Simulation summary

At the r2SCAN+rVV10//rev-vdW-DF2 level, Al(CH3CH(CH2)CH3)3F(ads) on RuAl(100) (Al termination) (remark: the same calculation in rev-vdW-DF2 missed its lab check) shows a formation energy relative to Al(s), CH4(g), HF(g) and H2(g) of 4.46 eV.
According to DD-PBE0, interstitial oxygen in amorphous Ga2O3 (at a site where it rests at charge 0 as a peroxide ion, with O bonded to Ga at 1.95 Å, Ga at 1.97 Å, and O bonded to Ga at 1.91 Å, Ga at 2.03 Å, Fermi level at the conduction band minimum, against ½O2) (remark: a learned potential made the glass; not checked against measurements, and a related check on crystals missed; one site in one model) has a ΔE_f (charge 0) of 0.98 eV and a ΔE_f (charge -2) of -3.24 eV.
According to optB88-vdW//rev-vdW-DF2, IrO(CH2CHCH2)/Ir(211) (remark: the same calculation in rev-vdW-DF2 missed its lab check) has a formation energy relative to Ir(s), CH4(g), H2O(g) and H2(g) of 2.01 eV.
According to r²SCAN, interstitial chlorine in amorphous indium gallium zinc oxide (In:Ga:Zn = 10:1:1) (at a site where it rests at charge -1 as a chloride ion, with Cl bonded to In at 2.48 Å, In at 2.51 Å, Fermi level at the conduction band minimum, against ½Cl2) (remark: a learned potential made the glass; not checked against measurements; one site in one model; includes a lasting rearrangement of the glass) has a ΔE_f (charge -1) of -1.01 eV.
According to r²SCAN, hydrogen at an interstitial site near the interface of nitrided SiO2 with the polar basal faces of 4H-SiC (3.5 Å into the amorphous SiO2 from interface 1, the Si face, (0001), of 4H-SiC against nitrided SiO2, bonded to 1 C at charge +1, bonded to 1 Si at charge -1, Fermi level at the VBM of 4H-SiC, against H2 molecules) (remark: one site in one model; not checked against measurements) has a ΔE_f, charge state 0 of 2.27 eV.
At the rev-vdW-DF2 level, atomic H adsorbed on Ru(0001) precovered with 15.7 Si per nm² (1.59 nm² cell) (remark: this method missed its lab check on clean surfaces; the search may have missed a lower arrangement of the layer) shows an E_form (ref. H2(g)) of -0.35 eV.
According to r2SCAN+rVV10//rev-vdW-DF2, CHCHC on the Ni/Si-terminated NiSi(010) surface (b < a < c setting) (remark: the same calculation in rev-vdW-DF2 missed its lab check) has a formation energy relative to CH4(g) and H2(g) of 3.27 eV.
According to optB88-vdW//rev-vdW-DF2, NiCp adsorbed on Ni-terminated δ-Ni2Si(100) (axes b < a < c) (remark: the same calculation in rev-vdW-DF2 missed its lab check) has an energy of formation from Ni(s), CH4(g) and H2(g) of 4.26 eV.